{"formula": "CdZn5Ga4", "sg": "No. 166", "xc": "GGA-PBEsol", "ΔH_f [eV/atom]": 0.05}
{"formula": "Ca2SbPO6", "sg": "No. 63", "xc": "GGA-PBEsol", "ΔH_f [eV/atom]": -2.60}